Computed values

[r²SCAN+rVV10] free-standing (101) slab of tetragonal (P42/nmc) HfO2 with 5 cation layers, indices w.r.t. 3.6×3.6×5.2 Å cell, O swapped for 2 Cl on both sides, 1× per side per 45 Å² (remark: not checked against measurements): average bond length of surface Cl bonded to 1 cation = 2.39 Å, mean QTAIM charge of surface chlorine bonded to 1 cation = -0.64 e, mean surface M–(μ_3-Cl) bond distance = 2.77 Å, average net atomic charge (Bader) of surface chlorine with 3 cation neighbors = -0.69 e, mean surface M–(μ_3-O) bond distance = 2.14 Å, average net atomic charge (Bader) of surface oxygen with 3 cation neighbors = -1.33 e